Calculated properties

[HSE06] monoclinic HfO2 (P21/c), N on O's site next to Sc on Hf's site, charge +1, spin 1/2, on the O site with 3 Hf at a mean 2.08 Å, about C1 symmetry: net spin on all the Hf atoms = 0.01 electrons, net spin on all the N atoms = 0.79 electrons, net spin on all the O atoms = 0.20 electrons, net spin on all the Sc atoms = 0.00 electrons